[DFT-r2SCAN] cubic yttrium oxide (Ia3̄), silicon incorporated on the yttrium sublattice paired with hafnium incorporated on the yttrium sublattice, charge -2, C1 symmetry, local vibrational mode: the only one found about its light atoms, mainly a stretch of O-Si: modal KE fraction (O neighbour, 1.76 Å from defect Si) = 0.58, KE(defect Si)/KE(mode) = 0.18
[r²SCAN-D4//ωB97X-D3(BJ)] exchange reaction PtF₆(g) + In(CH₃)₃(g) → Pt(CH₃)F₅(g) + In(CH₃)₂F(g) (remark: not checked against measurements; a species has a lower, rearranged form; strong spin-orbit coupling is left out; a species is a high-lying triplet, not what would really form): enthalpy change of the reaction at 298 K = -197.3 kJ mol⁻¹